Computed values

monoclinic RbLiInBr3 in P2_1/m by HSE06 -> theoretical lowest direct bandgap 3.77 eV, theoretical band gap in the presence of spin-orbit coupling 3.71 eV
RbCuPS4 in I4/mcm by r²SCAN+rVV10 -> first-order pressure coefficient of the electronic gap -43.0 meV/GPa, theoretical band-gap deformation potential dE_g/d ln V 0.64 eV, theoretical dE_g^dir/d ln V 0.62 eV, relative change in magnetic moment per unit volumetric strain, (dM/M)/(dV/V) 0.46, bulk modulus under hydrostatic loading 14.9 GPa